DFT results

At the r2SCAN+rVV10 level, a surface Zr atom (bonded to 6 O, and to O of the adsorbate; 1.2 Å below the adsorbate-free surface's top heavy atom) beside adsorbed atomic O on hydroxylated (-111) surface of monoclinic ZrO2 with 4.5 bridging OH groups per nm² (coverage 0.75 per nm²) (remark: a bond of the surface opens) shows a min. Zr-O bond distance of 2.09 Å, a longest Zr–O bond of 2.33 Å and a distance from surface Zr to the bonded O atom of the adsorbate of 2.29 Å.